Compound  Symmetry  Theory  Remark  Energy of mixing from CsCaCl3 and CsCaBr3 in the P4/mbm structure [meV/atom]
CsCaBr₂Cl  No. 65  optB88-vdW  doubtful: it includes the strain energy of another functional's geometry  1.231